a single Ru adatom on Ag(100) by transition-state theory on RPBE with r²SCAN+rVV10's prefactor (remark: the same calculation in r2SCAN+rVV10 missed its lab check on barriers) -> surface-diffusion hop rate per path, lowest-barrier direction, 25 °C 0.85 s⁻¹, surface-diffusion hop rate per path, lowest-barrier direction, 100 °C 300 s⁻¹, surface-diffusion hop rate per path, lowest-barrier direction, 250 °C 240000 s⁻¹, surface-diffusion hop rate per path, lowest-barrier direction, 400 °C 9.9e+06 s⁻¹
single Cu adatom on the W(110) surface by transition-state theory on RPBE with r²SCAN+rVV10's prefactor (remark: the same calculation in r2SCAN+rVV10 missed its lab check on barriers) -> surface-diffusion hop rate per path, lowest-barrier direction, 25 °C 3.5e+07 s⁻¹, surface-diffusion hop rate per path, lowest-barrier direction, 100 °C 2.6e+08 s⁻¹, surface-diffusion hop rate per path, lowest-barrier direction, 250 °C 2.6e+09 s⁻¹, surface-diffusion hop rate per path, lowest-barrier direction, 400 °C 9.4e+09 s⁻¹
single Au adatom on the Pd(111) surface by transition-state theory on r²SCAN+rVV10 with PBEsol's prefactor (remark: this method missed its lab check on barriers; the slab's magnetism may be an artefact; only a scale, as the barrier is under 3 kT) -> surface-diffusion hop rate per path, lowest-barrier direction, 250 °C 7e+10 s⁻¹, surface-diffusion hop rate per path, lowest-barrier direction, 400 °C 1.3e+11 s⁻¹
single ruthenium adatom on Ru(0001) under a 1.5% biaxial tensile strain by transition-state theory on PBEsol with r²SCAN+rVV10's prefactor (remark: not checked against measurements) -> surface-diffusion hop rate per path, lowest-barrier direction, 25 °C 110 s⁻¹, surface-diffusion hop rate per path, lowest-barrier direction, 100 °C 15000 s⁻¹, surface-diffusion hop rate per path, lowest-barrier direction, 250 °C 3.8e+06 s⁻¹, surface-diffusion hop rate per path, lowest-barrier direction, 400 °C 8.3e+07 s⁻¹
single Cu adatom on Cu(111) under 3% biaxial compressive strain by transition-state theory on PBEsol with r²SCAN+rVV10's prefactor (remark: not checked against measurements; only a scale, as the barrier is under 3 kT) -> surface-diffusion hop rate per path, lowest-barrier direction, 25 °C 3.8e+11 s⁻¹, surface-diffusion hop rate per path, lowest-barrier direction, 100 °C 5.2e+11 s⁻¹, surface-diffusion hop rate per path, lowest-barrier direction, 250 °C 7.6e+11 s⁻¹, surface-diffusion hop rate per path, lowest-barrier direction, 400 °C 9.3e+11 s⁻¹
single gold adatom on Au(111) under a 1.5% biaxial tensile strain by transition-state theory on r²SCAN+rVV10 (remark: not checked against measurements) -> surface-diffusion hop rate per path, lowest-barrier direction, 25 °C 4.3e+09 s⁻¹, surface-diffusion hop rate per path, lowest-barrier direction, 100 °C 1.4e+10 s⁻¹, surface-diffusion hop rate per path, lowest-barrier direction, 250 °C 5.5e+10 s⁻¹
isolated Ir adatom on Ir(111) with 0.25 ML of Pd substituted into the surface layer by transition-state theory on r²SCAN+rVV10 (remark: not checked against measurements; the added element's arrangement is assumed) -> surface-diffusion hop rate per path, lowest-barrier direction, 25 °C 9.3e-10 s⁻¹, surface-diffusion hop rate per path, lowest-barrier direction, 100 °C 2e-05 s⁻¹, surface-diffusion hop rate per path, lowest-barrier direction, 250 °C 1.7 s⁻¹, surface-diffusion hop rate per path, lowest-barrier direction, 400 °C 910 s⁻¹
single Mo adatom on monolayer MoS$_2$ by transition-state theory on rev-vdW-DF2 with r²SCAN+rVV10's prefactor (remark: the same calculation in r2SCAN+rVV10 missed its lab check on barriers; assumes that the spin changes freely along the path; functionals disagree on its spin) -> surface-diffusion hop rate per path, lowest-barrier direction, 25 °C 140 s⁻¹, surface-diffusion hop rate per path, lowest-barrier direction, 100 °C 17000 s⁻¹, surface-diffusion hop rate per path, lowest-barrier direction, 250 °C 4e+06 s⁻¹, surface-diffusion hop rate per path, lowest-barrier direction, 400 °C 8.3e+07 s⁻¹
single Cu adatom on Ga-substituted Co(0001) (Ga in 1/4 of the top layer) by transition-state theory on r²SCAN+rVV10 with RPBE's prefactor (remark: not checked against measurements; the added element's arrangement is assumed) -> surface-diffusion hop rate per path, lowest-barrier direction, 25 °C 1e+06 s⁻¹, surface-diffusion hop rate per path, lowest-barrier direction, 100 °C 1.8e+07 s⁻¹, surface-diffusion hop rate per path, lowest-barrier direction, 250 °C 4.7e+08 s⁻¹, surface-diffusion hop rate per path, lowest-barrier direction, 400 °C 2.9e+09 s⁻¹
a single Cl adatom on bare NiSi(010), in the setting Pnma, whose b is the shortest axis by transition-state theory on RPBE with r²SCAN+rVV10's prefactor (remark: the same calculation in r2SCAN+rVV10 missed its lab check on barriers; probably depends on the cell's size; the thin slab distorts; the surface is metastable, as it has a lower form) -> surface-diffusion hop rate per path, lowest-barrier direction, 25 °C 73000 s⁻¹, surface-diffusion hop rate per path, lowest-barrier direction, 100 °C 2.5e+06 s⁻¹, surface-diffusion hop rate per path, lowest-barrier direction, 250 °C 1.4e+08 s⁻¹, surface-diffusion hop rate per path, lowest-barrier direction, 400 °C 1.3e+09 s⁻¹
single Si adatom on Si(111), with one H on each top Si atom by transition-state theory on rev-vdW-DF2 (remark: the same calculation in r2SCAN+rVV10 missed its lab check on barriers; it has partly or wholly broken a bond of the surface; the prefactor is assumed, and may be tenfold off) -> surface-diffusion hop rate per path, lowest-barrier direction, 25 °C 6.5e-08 s⁻¹, surface-diffusion hop rate per path, lowest-barrier direction, 100 °C 0.00084 s⁻¹, surface-diffusion hop rate per path, lowest-barrier direction, 250 °C 45 s⁻¹, surface-diffusion hop rate per path, lowest-barrier direction, 400 °C 20000 s⁻¹
a single Rh adatom on bare MgO(100) by transition-state theory on r²SCAN+rVV10 (remark: this method missed its lab check on barriers; only a scale, as the barrier is under 3 kT) -> surface-diffusion hop rate per path, lowest-barrier direction, 400 °C 7.3e+10 s⁻¹
a single Pt adatom on bare θ-TaN(0001), ending in Ta by transition-state theory on RPBE with rev-vdW-DF2's prefactor (remark: the same calculation in r2SCAN+rVV10 missed its lab check on barriers) -> surface-diffusion hop rate per path, lowest-barrier direction, 25 °C 7300 s⁻¹, surface-diffusion hop rate per path, lowest-barrier direction, 100 °C 360000 s⁻¹, surface-diffusion hop rate per path, lowest-barrier direction, 250 °C 3.1e+07 s⁻¹, surface-diffusion hop rate per path, lowest-barrier direction, 400 °C 3.7e+08 s⁻¹
a single H adatom on Rh(111) by transition-state theory on r²SCAN+rVV10 with PBEsol's prefactor (remark: this method missed its lab check on barriers; the slab's magnetism may be an artefact; only a scale, as the barrier is under 3 kT) -> surface-diffusion hop rate per path, lowest-barrier direction, 250 °C 1.2e+12 s⁻¹, surface-diffusion hop rate per path, lowest-barrier direction, 400 °C 2.1e+12 s⁻¹
isolated Al adatom on Al(111) with 0.25 ML of Si substituted into the surface layer by transition-state theory on PBEsol with r²SCAN+rVV10's prefactor (remark: not checked against measurements; the added element's arrangement is assumed) -> surface-diffusion hop rate per path, lowest-barrier direction, 25 °C 2.3e+07 s⁻¹, surface-diffusion hop rate per path, lowest-barrier direction, 100 °C 2.5e+08 s⁻¹, surface-diffusion hop rate per path, lowest-barrier direction, 250 °C 3.9e+09 s⁻¹, surface-diffusion hop rate per path, lowest-barrier direction, 400 °C 1.8e+10 s⁻¹
Mo adatom on Nb(2 ML)/Mo(110), pseudomorphic by transition-state theory on PBEsol with r²SCAN+rVV10's prefactor (remark: not checked against measurements; the added element's arrangement is assumed) -> surface-diffusion hop rate per path, lowest-barrier direction, 25 °C 1.8e+07 s⁻¹, surface-diffusion hop rate per path, lowest-barrier direction, 100 °C 1.8e+08 s⁻¹, surface-diffusion hop rate per path, lowest-barrier direction, 250 °C 2.5e+09 s⁻¹, surface-diffusion hop rate per path, lowest-barrier direction, 400 °C 1.1e+10 s⁻¹